Computed values

Calculations on Sc₂InGaO₆ (space group P3̄m1, #164) with MACE-MPA-0+D3(BJ) (machine-learned potential) (remark: without LO-TO splitting) yield a top zone-centre optical mode of 610 1/cm.
Calculations on PbHfO₃ (space group P4mm, #99) (at the lattice parameters of PbTiO₃) with GGA-PBEsol (remark: without LO-TO splitting) yield a top zone-centre optical mode of 737 1/cm.
Calculations on Tl₃AsSe₂S (space group Cm, #8) (+1.6% strain applied along the [001] axis) with r²SCAN (remark: without LO-TO splitting) yield a top zone-centre optical mode of 340 1/cm.
With PET-OMat-S (machine-learned potential), we obtain for In₄Ga₃P₇ (space group R3m, #160) (remark: without LO-TO splitting) a top zone-centre optical mode of 355 1/cm.
Calculations on ordered W₀.₅Mo₀.₅O₃ (space group P4mm, #99) (ε_biax = -0.5% in the (001) plane) with GGA-PBE (remark: without LO-TO splitting) yield a top zone-centre optical mode of 1001 1/cm.
With GGA-PBE, we obtain for AlLi (space group P6̄m2, #187) (at the lattice parameters of AlZn) (remark: without LO-TO splitting) a top zone-centre optical mode of 401 1/cm.
With PET-MAD-S 1.6 (machine-learned potential), we obtain for TaSiC₂ (space group P3m1, #156) (remark: without LO-TO splitting) a top zone-centre optical mode of 846 1/cm.
With GGA-PBE, we obtain for VTaO₄ (space group R3̄m, #166) (at the lattice parameters of LuTaO₄) (remark: without LO-TO splitting) a top zone-centre optical mode of 581 1/cm.
With GGA-PBEsol, we obtain for δ′-NbN (space group P63/mmc) (remark: without LO-TO splitting) a top zone-centre optical mode of 662 1/cm.
With LDA, we obtain for RbCdSb (space group P4/nmm) (-1.2% biaxial strain in the (001) plane) (remark: without LO-TO splitting) a top zone-centre optical mode of 154 1/cm.
Calculations on HfVN2 (space group P-6m2) (+2.4% biaxial strain in the (0001) plane) with PET-OMat-S (machine-learned potential) (remark: without LO-TO splitting) yield a top zone-centre optical mode of 660 1/cm.
Calculations on NaZn₂In₂ (space group I4/mmm, #139) with LDA (remark: without LO-TO splitting) yield a top zone-centre optical mode of 177 1/cm.
With Tersoff (force field), we obtain for Si5C3 (space group P-43m) (+1.5% biaxial strain in the (001) plane) (remark: without LO-TO splitting) a top zone-centre optical mode of 1439 1/cm.
Calculations on ordered Na₀.₅Li₀.₅S (space group P6₃/mmc, #194) with WC (remark: without LO-TO splitting) yield a top zone-centre optical mode of 464 1/cm.
With PET-OMat-S+D3(BJ) (machine-learned potential), we obtain for BaCu₂PCl (space group I4mm, #107) (remark: without LO-TO splitting) a top zone-centre optical mode of 395 1/cm.
Calculations on NaAg₂AsS₄ (space group I4̄2m, #121) with SevenNet-l3i5 (machine-learned potential) (remark: without LO-TO splitting) yield a top zone-centre optical mode of 366 1/cm.
With PET-MAD-S 1.6 (machine-learned potential), we obtain for In₆P₅As (space group P3m1, #156) (remark: without LO-TO splitting) a top zone-centre optical mode of 334 1/cm.
Calculations on Ba₃B₂P₄ (space group P2₁2₁2₁, #19) with GGA-PBEsol (remark: without LO-TO splitting) yield a top zone-centre optical mode of 1162 1/cm.
Calculations on L12 MnPt₃ (space group Pm3̄m, #221) (at a pressure of 1.5 GPa) with GGA-PBE (remark: without LO-TO splitting) yield a top zone-centre optical mode of 201 1/cm.
Calculations on TiMo (space group Cmmm, #65) (shear strain of +3.38% between the [100] and [010] directions) with r²SCAN (remark: without LO-TO splitting) yield a top zone-centre optical mode of 236 1/cm.
With PBE+D4, we obtain for ordered InAs₀.₅Sb₀.₅ (space group P4̄m2, #115) (remark: without LO-TO splitting) a top zone-centre optical mode of 200 1/cm.
Calculations on Si₂CGe (space group P4̄m2, #115) (ε_biax = +1% in the (001) plane) with PET-OMAD-S (machine-learned potential) (remark: without LO-TO splitting) yield a top zone-centre optical mode of 613 1/cm.
With LDA, we obtain for ZrNiSn half-Heusler (ε_biax = -1% in the (001) plane) (remark: without LO-TO splitting) a top zone-centre optical mode of 239 1/cm.
Calculations on AgAuSn₂ (space group P3̄m1, #164) with GGA-PBE (remark: without LO-TO splitting) yield a top zone-centre optical mode of 155 1/cm.